Task: estimate the PBEsol result for AlB2N3 (space group P-4m2, No. 115) (+1% equibiaxial strain in (001)).
Answer: energy relative to the unstrained cell 2.648 meV/atom and mean in-plane stress, positive in tension 6.046 GPa